Simulation summary

According to PBE, the tetragonal Li4WO4 (101) surface (#87) (film thickness 8.8 Å) has an electron affinity (EA) of 2.11 eV.

At the r2SCAN level, the (110) surface of zinc-blende GaBi (F-43m) (13.4 Å film) shows an electron affinity (EA) of 4.09 eV.

At the PBEsol level, the orthorhombic Cd2ZnTe3 (010) surface (#44) (film thickness 6.7 Å) shows an electron affinity (EA) of 3.60 eV.

According to WC, the (10-10) surface of wurtzite ZnS (P63mc) (13.1 Å film) has an electron affinity (EA) of 3.63 eV. When ZnS (cubic, F-43m) is measured, the electron affinity is 3.9 eV (298 K).

At the SCAN level, the B3 BeS (110) surface (film thickness 10.3 Å) shows an electron affinity (EA) of 3.36 eV.

According to PBE+D3, the rock-salt BaTe (110) surface (#225) (film thickness 5.0 Å) has an electron affinity (EA) of 1.72 eV. Measurements on BaTe (cubic, Fm-3m) find an electron affinity of 1.43 eV (298 K).

At the PBE+D3 level, a (100)-oriented surface of argutite (GeO2) (film thickness 8.9 Å) shows an electron affinity (EA) of 6.26 eV.

At the PBE0@PBE level, the (110) surface of Mg2SO (P4/mmm) (14.6 Å film) shows an electron affinity (EA) of 2.04 eV.

According to PBE, the (11-20) surface of InAlN2 (P3m1) (10.0 Å film) has an electron affinity (EA) of 4.31 eV.

At the HSE06 level, a two-dimensional (2D) nanosheet of Bi2As2S3Te3 (remark: doubtful) shows an electron affinity (EA) of 5.35 eV.

According to HSE06@PBE, a sheet of skippenite (Bi2Se2Te) (R-3m) (2 layers) has an electron affinity (EA) of 4.58 eV.

According to MS2, the rhombohedral LiGaSe2 (11-20) surface (#160) (film thickness 10.1 Å) has an electron affinity (EA) of 4.45 eV.